Simulation summary

Ge3 Ti2 Zn1 (Amm2, no. 38), (010) face, 5.5 Å thick layer by SG4 (remark: doubtful: the cells may differ in a second way, such as a distortion that only some of them made, so their differences needn't come from the stated change) => density of states within about 0.2 eV of the Fermi level 1.068 states/eV per atom
CaSb2O4 (C2/m), sheet, 2 layers by r2SCAN+D3(BJ) => electron affinity 2.09 eV
Pd1 Pt2 Si4 (R3̄m, no. 166) by DFT (r2SCAN) => lattice constant a 3.854 Å, lattice constant c 25.98 Å
B2 C1 Ir2 La1 (I4/mmm, no. 139) by MACE-MPA-0 (machine-learned potential) => volume 13.2 Å³/atom
Mg4 N8 Ta3 Ti1 (R3̄m, no. 166), V_Ta (q = 0) defect, 32-site supercell by SCAN+rVV10 => density of states within about 0.4 eV of the Fermi level 0.167 states/eV per atom
Hg5 Se7 Zn2 (P1, no. 1), Sb_Se defect (site 2 of 4), 1 in every 14 substituted by DFT (r2SCAN) => lattice constant a 6.081 Å, lattice constant b 7.372 Å, lattice constant c 9.572 Å, mean distance from the doped site to its 4 nearest neighbours 2.672 Å, change in volume per atom 1.090 %
As2 La4 Sb1 Te1 (P2/m, no. 10), V_Te (q = 0) defect, 32 atoms per supercell, pure elements as reference by hybrid DFT (HSE06) (remark: doubtful: it includes the strain energy of another functional's geometry) => defect formation energy 4.44 eV
Cs2 Sn1 Te4 Zn1 (I4̄2m, no. 121) by DFT (LDA) => energy of formation -0.65 eV/atom
Fe3GaAl2 (P4/mmm), (110) surface, 8.1 Å film by HISS => calculated band gap 0.00 eV
Pb1 Se2 Sn3 Te2 (Fmm2, no. 42) by DFT (PBEsol) => calculated band gap 0.00 eV
infinite-layer SrCuO₂, F_O defect, 1 in every 16 substituted by r2SCAN+rVV10 => substitution energy -1.66 eV
Ga2 Rh1 Sc3 (P4/mmm, no. 123), (110) face, 7.0 Å thick layer by hybrid DFT (HSE06) => density of states within about 0.2 eV of the Fermi level 0.612 states/eV per atom
B2 Ba1 Ir1 Rh1 (I4̄m2, no. 119), P_B defect, 1 in every 10 substituted by vdW-DF3-opt2 => density of states within about 0.4 eV of the Fermi level 0.302 states/eV per atom
Na1 Rb1 S1 (P4/nmm, no. 129), (100) face, 9.3 Å thick layer by hybrid DFT (HSE06) => calculated smallest direct gap 2.786 eV
BaPtBiO6 (P312), neutral Bi interstitial, 27-atom cell, from the pure elements by DFT (PBEsol) => defect formation energy -2.76 eV
Br6 Hg1 Rb1 Sc1 (P312, no. 149) by hybrid DFT (HSE06) => calculated widest gap near the Fermi level 3.203 eV, calculated gap between filled and empty levels 3.203 eV